We ran r²SCAN+rVV10 on Cs₂LiPrBr₆ in No. 225 and found that its calculated density is 4.27 g/cm³ and its ΔE vs. competing phases is 8 meV per atom. We ran r2SCAN on Ti2MoB2 in Cmmm and found that its calculated density is 6.17 g/cm³, its ΔE vs. competing phases is 56 meV per atom, its cohesive energy per atom is 6.16 eV/atom and its density of states at the Fermi level is 0.72 per eV per atom. When VMnCo₂ in No. 225 is calculated with r2SCAN, the calculated density is 7.82 g/cm³, the ΔE vs. competing phases is -34 meV per atom, the cohesive energy per atom is 4.55 eV/atom and the density of states at the Fermi level is 0.66 per eV per atom. We ran r2SCAN on Sc₅N₄S in No. 166 and found that its calculated density is 4.15 g/cm³, its ΔE vs. competing phases is 25 meV per atom, its cohesive energy per atom is 6.37 eV/atom and its density of states at the Fermi level is 0.18 per eV per atom.